We ran r2SCAN+rVV10 shifted to the HSE06 gap on monoclinic InAc2K3S6 (No. 12) and found that its direct absorption onset at α = 1 μm⁻¹ is 3.00 eV, its calculated absorption onset relative to the band gap is 0.02 eV, its direct absorption onset at α = 10 μm⁻¹ is 3.24 eV, its absorption coefficient at 589 nm from direct transitions is 0.00 per μm and its maximum theoretical PV efficiency for a 0.5-micrometer-thick absorber (direct absorption only) is 4.5 %.